First-principles data

We ran rev-vdW-DF2 on a bilayer of H-WSTe (S-W-Te from the bottom) midway between AbA BaB and AbA CbC stacking (registry given bottom first, anions in caps) (remark: not checked against measurements; rough, as the gap is nearly or fully closed; sensitive to the choice of valence shells) and found that its energy relative to AbA BaB stacking is 29.26 meV per unit cell and its vdW gap d$_{vdW}$ (atomic plane to atomic plane) is 3.377 Å.